r2SCAN meta-GGA gives tetragonal CaNi<sub>2</sub>RhB (P4/mmm) an ε<sub>2</sub>^inter(0.5 eV) of 18, an ε<sub>2</sub>^inter(0.75 eV) of 29, an ε<sub>2</sub>^inter(1 eV) of 43, an ε<sub>2</sub>^inter(1.25 eV) of 50, an ε<sub>2</sub>^inter(1.5 eV) of 41 and an ε<sub>2</sub>^inter(2 eV) of 20.
r2SCAN meta-GGA gives rhombohedral Ca<sub>4</sub>PuH<sub>10</sub> (R-3m) an interband threshold energy E<sub>ib</sub> of 0.38 eV, an opaque-surface solar absorptance α<sub>sol</sub> of 84 %, a VLT (10 nm film) of 85 %, a hyperbolic bandwidth of 0.00 eV and an avg. Im ε<sub>inter</sub> for λ from 800 to 2500 nm of 2.5.
HSE06 hybrid DFT predicts that Ca2SnO4 (Imma) has a calculated E<sub>g</sub> of 3.74 eV. In the lab, Ca2SnO4 (Pbam) shows a band gap of 5.05 eV.
r2SCAN meta-GGA predicts that LaCu4P3 (P4/mmm) has an electronic DOS at the Fermi energy of 0.36 per eV per atom.